{"compound": "PbCdPtPd", "space_group": "Cmcm", "method": "DFT-r2SCAN", "average volume per atom [A^3/atom]": 19.4}
{"compound": "GaBa₄KAs₂Te₃(101)", "space_group": "P2₁/c", "method": "r2SCAN+rVV10", "remark": "perhaps lowered by a distortion", "surface energy σ [J/m^2]": 0.45}
{"compound": "Ag₇S₄", "space_group": "P2₁", "method": "DFT-r2SCAN", "net magnetization [μB per atom]": 0.00}
{"compound": "Bi₄TiBa₄", "space_group": "P4₂/nmc", "method": "r2SCAN+rVV10, harmonic", "lowest zone-centre optical mode frequency calculated with r2SCAN (negative if imaginary) [cm^-1]": 22, "maximum Γ-point phonon frequency ω_max (r²SCAN, no non-analytic term correction) [cm^-1]": 241, "ω_min at cell-doubling q-points (r2SCAN, negative if imaginary) [cm^-1]": 21, "frequency of the leading phonon instability in r²SCAN (negative, 0 if no mode is unstable) [cm^-1]": 0, "maximum phonon frequency (r2SCAN) [cm^-1]": 245, "average phonon frequency (r2SCAN) [cm^-1]": 87}
{"compound": "Si2SeS3", "space_group": "P21/c", "method": "DFT-HSE06", "calculated band gap [eV]": 3.90}
{"compound": "Mo2Ru5Zn3", "space_group": "Cmcm", "system": "(001) surface", "method": "DFT-r2SCAN", "remark": "on (001), nearest to Ru", "EFS(CH₄ dissociation, adjacent fragments, r²SCAN) [eV]": 0.41}
{"compound": "Tc₇CN₂", "space_group": "P6̄m2", "method": "DFT-r2SCAN", "bulk modulus B [GPa]": 360}
{"compound": "HgLi₂GeTe₄", "space_group": "I4̄2m", "method": "r2SCAN+rVV10", "average volume per atom [A^3/atom]": 30.5}